At the rVV10 level, Fe2P2N3Br3 (space group P1) shows a largest spin moment on one atom of 2.826 μB.